Calculated properties

bare Ru(0001), Hf atom (bonded to 4 O, and to Ru of the surface) of intact adsorbed Hf(OMe)4, coverage 0.99 per nm² | PBEsol ΔSCF on r2SCAN+rVV10 geometries (remark: not checked against measurements; less sure for a transition metal in a compound) | core-level Hf 4f7/2 binding-energy shift (relative to Hf bonded to 4 O in gaseous Hf(OMe)4, after adding the adsorbate-free surface's work function): -1.03 eV
a free-standing (110) film of 3 cation layers cut from monoclinic (P21/c) ZrO2, bare | HSE06 on r2SCAN+rVV10 geometries (remark: not checked against measurements; the k-mesh can miss a band edge) | ionisation energy (face with the higher vacuum level): 6.21 eV | ionisation energy (face with the lower vacuum level): 6.09 eV | electron affinity (face with the higher vacuum level): 1.68 eV | electron affinity (face with the lower vacuum level): 1.56 eV | calculated band gap (counting any surface states): 4.53 eV
Nb6Zn7 [R-3m] | rev-vdW-DF2 | shortest Nb-Nb distance: 2.434 Å | shortest Nb-Zn distance: 2.830 Å | shortest Zn-Zn distance: 2.488 Å
gaseous ReO(NH2)⁻, anion of: amidooxorhenium | ωB97M-V//ωB97X-D3(BJ) (remark: a ground state's spin is unsure) | ground-state spin multiplicity: 2
WSi2, step along [1-10] on the (110) surface, C11b structure, unreconstructed, one layer high, from the vicinal (2 2 -1) surface with terraces 15.6 Å wide, third lowest-energy edge termination in PBEsol at midway chemical potentials, whose least coordinated atom is W with 5 neighbours, with 1 fewer Si atom per period than the crystal and its terraces would have | r2SCAN+rVV10 on rescaled PBEsol geometries (remark: such dipoles came out smaller than the few measured ones) | step dipole moment per period (positive if it lowers the work function): 0.387 D
SiO2(101) surface in the α-cristobalite phase with a silanol number of 4.9 OH/nm² (single silanols), etch step (*O)2ZrF2 + H2O(g) → (*O)ZrF2(OH)···*OH (H2O adding across the Zr-O back bond; once the site has reacted with 1 HF; Zr in place of the reacting Si atom; the site also has a dative bond to *OH), in-plane cell area of 1.63 nm² | transition-state theory on RPBE//r2SCAN+rVV10 (remark: r2SCAN+rVV10 missed its lab check on barriers) | log10 of the rate of crossing the barrier in s⁻¹ (from the gas at 1 Torr, per free site, 250 °C): -0.8 | log10 of the rate of crossing the barrier in s⁻¹ (from the gas at 1 Torr, per free site, 600 °C): 0.6 | log10 of the rate constant of crossing the barrier in s⁻¹ (from the adsorbed state, 25 °C): 1.9 | log10 of the rate constant of crossing the barrier in s⁻¹ (from the adsorbed state, 250 °C): 6.5 | log10 of the rate constant of crossing the barrier in s⁻¹ (from the adsorbed state, 600 °C): 8.9
a-In–Ga–Zn–O with cation ratio In:Ga:Zn = 4:2:3, Zn atom (with a share of the trapped electrons; neighbours O at 1.91, 1.91 and 2.11 Å; nearest metal In at 2.70 Å; 3.77 Å from the defect) at interstitial H (charge -1; as a hydroxyl; nearest metals In at 2.4 Å, In at 2.5 Å, Ga at 2.9 Å, Ga at 2.9 Å and In at 3.1 Å) | HSE06 on r2SCAN geometries (remark: such values missed their lab check; a learned potential made the glass; it may ionize in a larger cell; metals trap two of the electrons, and in HSE06 such forms are almost never as stable as charge +1; includes a lasting rearrangement of the glass) | quadrupole coupling C_Q of ⁶⁷Zn: -29.8 MHz | field-gradient asymmetry η: 0.14
HI on the Si-terminated IrSi(011) surface (axes b < a < c) | detailed balance with unit sticking on r2SCAN+rVV10//rev-vdW-DF2 (remark: the same calculation in rev-vdW-DF2 missed its lab check on binding energies; some starts fell apart, so it may be short-lived) | log10 of the desorption rate constant in s⁻¹ (200 °C): 10.1 | log10 of the desorption rate constant in s⁻¹ (300 °C): 10.8 | log10 of the desorption rate constant in s⁻¹ (400 °C): 11.3
hexagonal MoP [#187], free-standing (0001) nanofilm (thickness 4.93 nm), 31 atomic planes, both outermost planes Mo, [11-20] transport at 300 K | PBEsol + non-self-consistent spin-orbit coupling on rescaled r2SCAN geometries (remark: not checked against measurements) | ballistic conductance per width (Fermi level shifted by -0.2 eV): 37.9 G₀/nm | ballistic conductance per width (Fermi level shifted by -0.1 eV): 38.6 G₀/nm | ballistic conductance per width (Fermi level shifted by +0.1 eV): 36.4 G₀/nm | ballistic conductance per width (Fermi level shifted by +0.2 eV): 35.8 G₀/nm
Y3Pd2 [R-3], r2SCAN structure | LAK (remark: a lower, magnetic state may exist) | ballistic conductance per area (across the (0001) plane): 0.303 ×10¹⁵ S/m² | ballistic conductance per area (across the (10-10) plane): 0.250 ×10¹⁵ S/m² | ballistic conductance per area (across the (11-20) plane): 0.250 ×10¹⁵ S/m² | ballistic conductance per area (across the (10-11) plane): 0.259 ×10¹⁵ S/m²
diamond cubic Si [#227], substitutional selenium adjacent to substitutional gallium, charge +1, atom: Si with 3 Si at 2.35 to 2.36 Å and 1 Se at 2.46 Å, 2.5 Å from the defect | PBEsol ΔSCF on r2SCAN geometries (remark: such values missed their lab check; one k-point can split like atoms by about 0.3 eV; the frozen core may make Si's shifts 10 to 20% too large; less sure, as charge may have moved towards the hole) | core-level Si 2p binding-energy shift (relative to the perfect crystal): 1.03 eV
dissociation of adsorbed O2 into 2 adsorbed O atoms on Rh(111) at a Cl precoverage of 4.0 nm⁻², A = 1.01 nm² | harmonic transition-state theory on RPBE//rev-vdW-DF2 (remark: any barrier to entering the layer is left out) | log10 of the reaction probability per collision from the gas (300 °C, if the layer doesn't block it): -0.2